Simulation summary

Calculations on [Te(C2HO4)(OH)3]⁰(aq) (seesaw, singlet, ligand bound by 1 carboxyl O, protonated at carboxyl O; ligand, in any protonation state: oxalate) with B3LYP-D4/C-PCM with no outer waters yield a tellurium–carboxyl oxygen bond length of 2.370 Å, a d_min(Te–OH) of 1.943 Å and a length of the longest tellurium–hydroxide bond of 1.976 Å.